Simulation summary

crystal & case & functional & remark & result \\
\hline
amorphous oxide of Ga and Zn in the atomic ratio 1:2 & O atom (neighbours Ga at 1.85 Å (which has 4 O), Zn at 2.02 Å (4 O), Zn at 2.03 Å (4 O), Zn at 2.20 Å (4 O); 2.89 Å from the defect) at an O vacancy (charge 0; the missing O was bonded to 2 Ga and 1 Zn; nearest metals Ga at 1.5 Å, Ga at 1.6 Å, Zn at 2.0 Å, Zn at 2.7 Å and Zn at 3.6 Å), broadening = 1 eV, energy calibrated to expt. ZnO peak & LAK with a full core hole on r²SCAN geometries & such values missed their lab check; a learned potential made the glass & onset of the O K-edge absorption (where the cross-section reaches 0.25 Mb) 531.89 eV; centroid of the O K-edge absorption (over 528 to 548 eV) 538.65 eV; peak energy of the O K-edge absorption (1st of 3 peaks) 534.0 eV; peak energy of the O K-edge absorption (2nd of 3 peaks) 537.2 eV; peak energy of the O K-edge absorption (3rd of 3 peaks) 543.5 eV \\
amorphous InGaZnO4 of low density (5.53 g/cm³) & O atom (neighbours In at 2.10 Å (which has 5 O), In at 2.17 Å (5 O), In at 2.26 Å (6 O), In at 2.35 Å (6 O); 2.31 Å from the defect) at an O vacancy (charge +2; the missing O was bonded to 2 In and 2 Ga; nearest metals In at 2.3 Å, Ga at 2.5 Å, In at 2.6 Å, Ga at 3.0 Å and Ga at 3.3 Å), 1 eV broadening, energy scale calibrated to ZnO's measured peak & r²SCAN with half a core hole & such values missed their lab check; a learned potential made the glass & onset of the O K-edge absorption (where the cross-section reaches 0.25 Mb) 531.58 eV; centroid of the O K-edge absorption (over 528 to 548 eV) 537.95 eV; peak energy of the O K-edge absorption (1st of 2 peaks) 533.5 eV; peak energy of the O K-edge absorption (2nd of 2 peaks) 538.1 eV \\
amorphous oxide of Ga and Zn in the atomic ratio 5:1 & O atom (neighbours Ga at 1.82 Å (which has 4 O), Ga at 1.85 Å (4 O), Zn at 2.08 Å (4 O)), quenched sample no. 7, free of defects, convolved with a 1 eV broadening function, energies calibrated on the observed peak of ZnO & LAK with a full core hole on r²SCAN geometries & such values missed their lab check; a learned potential made the glass & onset of the O K-edge absorption (where the cross-section reaches 0.25 Mb) 532.74 eV; centroid of the O K-edge absorption (over 528 to 548 eV) 538.32 eV; peak energy of the O K-edge absorption (1st of 2 peaks) 534.6 eV; peak energy of the O K-edge absorption (2nd of 2 peaks) 544.6 eV \\
amorphous oxide of Ga and Zn in the atomic ratio 1:1 & O atom (neighbours Ga at 1.83 Å (which has 5 O), Ga at 1.90 Å (5 O), Zn at 2.18 Å (6 O)), quenched sample no. 4, free of defects, convolved with a 1 eV broadening function, energies calibrated on the observed peak of ZnO & r²SCAN with a full core hole & such values missed their lab check; a learned potential made the glass & onset of the O K-edge absorption (where the cross-section reaches 0.25 Mb) 532.31 eV; centroid of the O K-edge absorption (over 528 to 548 eV) 538.60 eV; peak energy of the O K-edge absorption (1st of 2 peaks) 534.4 eV; peak energy of the O K-edge absorption (2nd of 2 peaks) 541.1 eV \\